Formula, Space group, Case, Functional, Remark, Result
rhombohedral LiLuTe2, No. 166, -, PET-MAD-S 1.6 (machine-learned potential), without LO-TO splitting, highest zone-center phonon frequency 196 cm-1
trigonal Ge2Sn4Se5Te, No. 156, "-1.5% biaxial strain in the (11-20) plane, other dimensions held", HSE, -, calculated smallest direct gap 0.406 eV
Cd2Au3Si, R-3m, -, rVV10+SOC, -, density of states within about 0.2 eV of the Fermi level 0.372 states/eV per atom
Mg3La3AlGa2Si3, C2, -, r²SCAN, -, mean distance from the Mg site to its 7 nearest neighbours 3.051 Å
YNi2Zn3, P6/mmm, -, HSE, -, density of states within about 0.2 eV of the Fermi level 0.483 states/eV per atom
hexagonal Cs4Na2PAs, No. 187, -, r²SCAN, -, volume 39.9 Å³/atom
monoclinic CoPdZn10, No. 12, -, HISS, -, volume 13.7 Å³/atom
B3P2Bi, P3m1, on the lattice of B3P2Sb, r²SCAN, -, mean distance to the nearest neighbour 1.998 Å; mean distance from the Bi site to its 4 nearest neighbours 2.220 Å